DFT results

Hf2CSe MAX phase by BLYP -> D(E) averaged from about 0.2 eV below to about 0.2 eV above E_F 0.198 states/eV per atom
InCu2Sn4 [R-3m] by r2SCAN -> D(E) averaged from about 0.2 eV below to about 0.2 eV above E_F 0.350 states/eV per atom
AlWMoTi [P4mm, No. 99] by rSCAN -> D(E) averaged from about 0.2 eV below to about 0.2 eV above E_F 0.506 states/eV per atom, ⟨v_F⟩ 3.071 10⁵ m/s
Rh2Ge [P-62m, No. 189], fixed Pd2Ge cell by r2SCAN -> D(E) averaged from about 0.2 eV below to about 0.2 eV above E_F 1.103 states/eV per atom